At the rev-vdW-DF2 level, Pt(PF3)4 dissociation into Pt(PF3)3 and PF3 on the Si-terminated (011) surface of PtSi (lattice axes b < a < c) (remark: DFT didn't follow the whole path) shows a breaking Pt-P bond distance at the TS of 2.44 Å, a modulus of the imaginary harmonic frequency of the transition structure on a rigid slab of 57 cm^-1, a Bader charge on the adsorbate in the transition state (net) of 0.00 e and a ZPE(TS) − ZPE(reactant state) of -0.03 eV.